Computed values

Fe4SeTe3 (space group P4mm) (-1.5% uniaxial strain along [100]) was studied in PBE+D3(BJ), where its unit cell dimension c equals 12.29 angstrom, its ρ equals 7.286 g/cm³, its avg. NN distance rNN equals 2.487 angstrom, its minimum first-shell coordination distance d_min of Fe equals 2.384 angstrom, its longest Fe bond length in the first coordination shell equals 2.574 angstrom and its mean transverse strain ε_trans equals 0.608 %.
Within PBEsol, cassiterite (tin(IV) oxide) (-0.75% uniaxial strain along [100]) is found to have a unit cell dimension c of 3.209 angstrom, a ρ of 6.898 g/cm³, an avg. NN distance rNN of 2.060 angstrom, a minimum first-shell coordination distance d_min of O of 2.060 angstrom, a longest O bond length in the first coordination shell of 2.067 angstrom and a mean transverse strain ε_trans of 0.287 %. In experiments on unstrained SnO2 (P42/mnm), a = 4.72, c = 3.17 Å and the density is 6.95 g/cm³ (298 K).
β-trisilicon tetranitride (space group P6₃/m) (+1.2% uniaxial strain along [11-20]) was studied in PBEsol, where its unit cell dimension c equals 2.907 angstrom, its ρ equals 3.159 g/cm³, its avg. NN distance rNN equals 1.739 angstrom, its minimum first-shell coordination distance d_min of N equals 1.735 angstrom, its longest N bond length in the first coordination shell equals 1.748 angstrom and its mean transverse strain ε_trans equals -0.328 %. In the lab, unstrained Si3N4 (β, P63/m) shows a = 7.59, c = 2.9 Å and a density of 3.2 g/cm³ (whisker).
Within PBEsol, NiCuAl2 (space group P4/mmm) (+1% biaxial strain in the (100) plane) is found to have a unit cell dimension c of 5.946 angstrom, a ρ of 5.920 g/cm³, an avg. NN distance rNN of 2.504 angstrom, a minimum first-shell coordination distance d_min of Cu of 2.565 angstrom, a longest Cu bond length in the first coordination shell of 2.973 angstrom and a relative change in the (100) interplanar spacing of -1.092 %.